DFT results

r²SCAN+rVV10 gives MgBe2N2(0001) with a TiAl(101) overlayer, coincidence cell 3 (remark: this method failed a lab check: work of separation) an interfacial work of separation of 2.12 J m⁻².
r²SCAN+rVV10 predicts that GeSb2Te4(0001) with an YOF(0001) overlayer has an interfacial work of separation of 0.233 J m⁻², a smallest cross-interface atomic separation of 3.24 Å and an interface dipole potential of 0.0535 eV.
r²SCAN+rVV10 gives CuInO2(01-12) with a hexagonal GaN(10-10) overlayer an interfacial work of separation of 1.43 J m⁻², a smallest cross-interface atomic separation of 1.87 Å and an interface dipole potential of 0.173 eV.
r²SCAN+rVV10 gives BaAg2(011) with a ZrSi2(001) overlayer an interfacial work of separation of 1.53 J m⁻², a smallest cross-interface atomic separation of 2.51 Å and a contact potential of 2.05 eV.
r²SCAN+rVV10 gives the Nb2C(01−11)–Nb(110) interface an interfacial work of separation of 4.16 J m⁻², a work of adhesion (capped at twice the metal surface energy) of 4.16 J m⁻², a Young's contact angle of 47.4 ° and a vertical distance across the interface of 2.23 Å.
r²SCAN+rVV10 gives Pm-3m ThTe(100) on R-3m KNdS2(10-14) (remark: this method failed a lab check: work of separation) an interfacial work of separation of 1.15 J m⁻².
r²SCAN+rVV10 predicts that InSe(0001) [P-6m2] with a Te2O5(001) overlayer has an interfacial work of separation of 0.213 J m⁻², a smallest cross-interface atomic separation of 3.05 Å and an interface dipole potential of 0.0405 eV.
r²SCAN+rVV10 predicts that Fm-3m Xe(110) on F-43m BAs(110), fit 2 has an interfacial work of separation of 0.130 J m⁻², a smallest cross-interface atomic separation of 4.02 Å and an interface dipole potential of -0.135 eV.
r²SCAN+rVV10 gives YGa2(0001) with a Dy(0001) overlayer an interfacial work of separation of 3.04 J m⁻², a smallest cross-interface atomic separation of 2.84 Å and a contact potential of -1.02 eV.
r²SCAN+rVV10 predicts that HfRu(100) with a TiN(100) overlayer has an interfacial work of separation of 2.93 J m⁻², a smallest cross-interface atomic separation of 2.24 Å and a contact potential of -1.20 eV.
r²SCAN+rVV10 gives LuIr2(100) with a ZrN(100) overlayer an interfacial work of separation of 2.83 J m⁻², a smallest cross-interface atomic separation of 2.06 Å and a contact potential of -2.76 eV.
r²SCAN+rVV10 gives LaZn(110) with an YAg(110) overlayer an interfacial work of separation of 2.22 J m⁻², a smallest cross-interface atomic separation of 3.13 Å and a contact potential of 0.0832 eV.